Calculated properties

| Compound | Case | Theory | Remark | Result |
|---|---|---|---|---|
| NH2/NH-terminated amorphous Si3N4 (4.3 NH2/nm², 4.3 NH/nm²) | reaction Ru(chd)(CO)3 → RuC9H8O3(NH2)* (in which the surface's Si-N bond parts, with what it took from the surface in brackets; Ru(chd)(CO)3 = tricarbonyl(1,3-cyclohexadiene)ruthenium) at a full inhibitor layer of acetylacetone (enol) (bound by Hacac + NH2* → C5H7O2* + NH3; 3.4 per nm²), 1.16 nm² slab cell, gas phase at 10 Pa | transition-state theory on optB88-vdW//r²SCAN+rVV10 | not checked against measurements; from a constrained structure, not a true saddle; its edge-sharing tetrahedra may be unusually reactive; one patch of a glass that a learned potential made; the final products' energy is unknown; the slab has a lower form; with estimated vibrations | log10 of the net rate per site in s⁻¹ at 150 °C, ignoring competing reactions -48.2; log10 of the net rate per site in s⁻¹ at 250 °C, ignoring competing reactions -39.5; log10 of the net rate per site in s⁻¹ at 350 °C, ignoring competing reactions -33.6 |
| dried amorphous SiO2, with strained, exposed Si and 1.4 free OH per nm² | reaction [C4H9S]* + MoCl5 → Cl* + [C4H9S]MoCl4 at a full inhibitor layer of butanethiol (bound by BuSH → C4H9S* + H*; 0.7 per nm²), 1.45 nm² cell, gas at 10 Pa | transition-state theory on HSE06-D3(BJ)//r²SCAN+rVV10 | not checked against measurements; an unconfirmed saddle; one patch of a glass that a learned potential made; the slab has a lower form; with estimated vibrations | log10 of the net rate per site in s⁻¹ at 250 °C, ignoring competing reactions -1.4; log10 of the net rate per site in s⁻¹ at 400 °C, ignoring competing reactions -1.4; log10 of the net rate per site in s⁻¹ at 550 °C, ignoring competing reactions -1.4 |
| a-HfO2 slab with 6.7 surface OH per nm² | reaction O-H* + Hf(NMe2)4 → O-Hf(NMe2)3* + HNMe2 (Hf(NMe2)4 = tetrakis(dimethylamido)hafnium) at a full inhibitor layer of 3-hexyne (bound by hexyne + H* → C6H11*; 2.5 per nm²), less one molecule per cell,, 1.19 nm² slab cell, gas phase at 10 Pa | transition-state theory on ωB97M-V//r²SCAN+rVV10 | not checked against measurements; one patch of a glass that a learned potential made; with estimated vibrations | log10 of the net rate per site in s⁻¹ at 150 °C, ignoring competing reactions 3.5; log10 of the net rate per site in s⁻¹ at 250 °C, ignoring competing reactions 1.5; log10 of the net rate per site in s⁻¹ at 350 °C, ignoring competing reactions 0.2 |
| bare (110) face of molybdenum | reaction Ru(dmpd)2 → C14H21Ru* + H* (by C-H scission; Ru(dmpd)2 = bis(2,4-dimethylpentadienyl)ruthenium), 1.12 nm² slab cell, gas phase at 10 Pa | transition-state theory on optB88-vdW//r²SCAN+rVV10 | r2SCAN+rVV10 missed its lab check on sticking probabilities; the adsorbed molecule has a nearly broken bond | log10 of the net rate per site in s⁻¹ at 150 °C, ignoring competing reactions 4.2; log10 of the net rate per site in s⁻¹ at 250 °C, ignoring competing reactions 4.1; log10 of the net rate per site in s⁻¹ at 350 °C, ignoring competing reactions 4.1; log10 of the net rate per site in s⁻¹ at 450 °C, ignoring competing reactions 4.1 |
| bare (0001) face of ruthenium | reaction [C7H5O]* + HfCp(NMe2)3 → NMe2* + [C7H5O]Hf(C5H5)(NMe2)2* (HfCp(NMe2)3 = (cyclopentadienyl)tris(dimethylamido)hafnium) at a full inhibitor layer of benzaldehyde (bound by benzaldehyde → C7H5O* + ½ H2; 2.5 per nm²), 1.57 nm² slab cell, gas phase at 10 Pa | transition-state theory on r²SCAN+rVV10 | not checked against measurements; a higher saddle may lie on the way; a surface atom is drawn up, over an unknown barrier; from a constrained structure, not a true saddle; the product can fall back, so it assumes a further step that takes 1 s; with estimated vibrations | log10 of the net rate per site in s⁻¹ at 150 °C, ignoring competing reactions -32.7; log10 of the net rate per site in s⁻¹ at 250 °C, ignoring competing reactions -30.4; log10 of the net rate per site in s⁻¹ at 350 °C, ignoring competing reactions -28.8 |
| a-Al2O3 slab with 7.2 surface OH per nm² | reaction [C2H3O2]* + Mo(PhEt)2 → [C2H3O2]Mo(PhEt)* + PhEt (Mo(PhEt)2 = bis(ethylbenzene)molybdenum) at a full inhibitor layer of acetic acid (bound by AcOH + OH* → C2H3O2* + H2O; 5.4 per nm²), 1.11 nm² slab cell, gas phase at 10 Pa | transition-state theory on r²SCAN+rVV10 | not checked against measurements; an unconfirmed saddle; one patch of a glass that a learned potential made; the reference layer relaxed to a lower form; the slab has a lower form; with estimated vibrations | log10 of the net rate per site in s⁻¹ at 150 °C, ignoring competing reactions -10.3; log10 of the net rate per site in s⁻¹ at 250 °C, ignoring competing reactions -8.4; log10 of the net rate per site in s⁻¹ at 350 °C, ignoring competing reactions -7.3 |
| bare (110) face of tungsten | reaction MoO2(acac)2 → C10H13MoO6* + H* (by C-H scission; MoO2(acac)2 = bis(acetylacetonato)dioxomolybdenum) at a full inhibitor layer of aniline (bound by aniline → C6H6N* + ½ H2; 2.0 per nm²), 1.48 nm² slab cell, gas phase at 10 Pa | transition-state theory on rev-vdW-DF2//r²SCAN+rVV10 | not checked against measurements; assumes that the H is carried off; with estimated vibrations | log10 of the net rate per site in s⁻¹ at 150 °C, ignoring competing reactions -9.1; log10 of the net rate per site in s⁻¹ at 250 °C, ignoring competing reactions -4.9; log10 of the net rate per site in s⁻¹ at 350 °C, ignoring competing reactions -2.0 |
| bare TiN(100) surface | reaction [C6H13S]* + MoO2Cl2 → Cl* + [C6H13S]MoO2Cl at a full inhibitor layer of hexanethiol (bound by HexSH → C6H13S* + ½ H2; 5.6 per nm²), 1.78 nm² slab cell, gas phase at 10 Pa | transition-state theory on r²SCAN+rVV10 | not checked against measurements; from a constrained structure, not a true saddle; its electronic state is in doubt; other bonds change too; the top may be a constrained point on the way into the layer; with estimated vibrations | log10 of the net rate per site in s⁻¹ at 250 °C, ignoring competing reactions -16.8; log10 of the net rate per site in s⁻¹ at 400 °C, ignoring competing reactions -13.2; log10 of the net rate per site in s⁻¹ at 550 °C, ignoring competing reactions -10.8 |
| bare Cu(111) | reaction MoCl5 → MoCl4* + Cl* at a full inhibitor layer of pyridine (bound by pyridine → C5H4N* + ½ H2; 4.7 per nm²), 1.48 nm² cell, gas at 10 Pa | transition-state theory on r²SCAN+rVV10 | not checked against measurements; a product has no bond to the surface, and might desorb; each molecule is taken to wait as the bound ion; from a constrained structure, not a true saddle; the adsorbed precursor is ionized, so this holds only at about one per cell; the inhibitors move aside, over an unknown barrier; the product can fall back, so it assumes a further step that takes 1 s; the top may be a constrained point on the way into the layer; with estimated vibrations | log10 of the net rate per site in s⁻¹ at 250 °C, ignoring competing reactions -6.0; log10 of the net rate per site in s⁻¹ at 400 °C, ignoring competing reactions -4.8; log10 of the net rate per site in s⁻¹ at 550 °C, ignoring competing reactions -4.0 |